According to SCAN, Cu₃RhAl₄ (space group Cmmm, #65) (remark: doubtful: it includes the strain energy of another functional's geometry) has a heat of formation of -0.60 eV/atom.

At the optB88-vdW level, Ti₃Mo₃SnGe (space group R3, #146) (remark: doubtful: it includes the strain energy of another functional's geometry) shows a heat of formation of -0.18 eV/atom.